{"compound": "reactant complex of the gas-phase protolysis NiCp2 + CH3SH → Ni(CH3S)Cp + CpH", "system": "triplet", "method": "ωB97M-V//ωB97X-D3(BJ)", "remark": "not checked against measurements", "relative enthalpy ΔH at 298 K (isolated reactants taken as zero) [kJ/mol]": -9.6}
{"compound": "reactant complex of the gas-phase abstraction Si(CH3)3(N(CH3)2) + Br → Si(CH2)(CH3)2(N(CH3)2) + HBr", "system": "doublet", "method": "PW6B95-D3(BJ)//ωB97X-D3(BJ)", "remark": "not checked against measurements", "relative enthalpy ΔH at 298 K (isolated reactants taken as zero) [kJ/mol]": -75.0}